(101)-oriented YTiGe surface (space group P4/nmm), outermost layer a half layer of Ge, subsurface Ti / r2SCAN / surface energy 1.67 J/m²
(110)-oriented NdRh3Si2 surface (space group Imma), outermost layer a half layer of Rh, subsurface Si / r2SCAN / surface energy 2.00 J/m²
(010)-oriented Sr3AuSn3 surface (space group C2/m), outermost layer Sr3AuSn3, subsurface Sr3AuSn3 / r2SCAN / surface energy 0.85 J/m²
Na4CdP2 (space group R-3m), (10-11) surface, ending in Na over Na and P / r2SCAN+rVV10 / surface energy 0.35 J/m²
(111)-oriented monoclinic BiMnO3 surface (space group C2/c), outermost layer O (out of BiO), subsurface a half layer of O, Bi (out of BiO) and Bi / r2SCAN / surface energy 0.76 J/m²
Mg5In5Ga2 (space group C2/m), (31-3) surface, ending in Mg5In5Ga2 over Mg5In5Ga2 / r2SCAN / surface energy 0.46 J/m²
(11-1)-oriented La2CuSbS6 surface (space group P2_1/c), outermost layer a half layer of S, subsurface La / r2SCAN / surface energy 0.54 J/m²
(001)-oriented Ti3P-type Nb3Si surface, outermost layer Nb, subsurface Nb and NbSi / r2SCAN / surface energy 2.60 J/m²
(100)-oriented CoNbO4 surface (space group C2/m), outermost layer O, subsurface Nb / r2SCAN+U / surface energy 1.52 J/m²
(010)-oriented BaSn2S5 surface (space group Pccn), outermost layer a half layer of BaS, subsurface S / r2SCAN+rVV10 / surface energy 0.62 J/m²
(01-12)-oriented Hf3NbC4 surface (space group R-3m), outermost layer a half layer of Hf, subsurface 2 C / r2SCAN / surface energy 3.15 J/m²
(110)-oriented rock salt LaP surface, outermost layer LaP, subsurface LaP / r2SCAN+rVV10 / surface energy 1.46 J/m²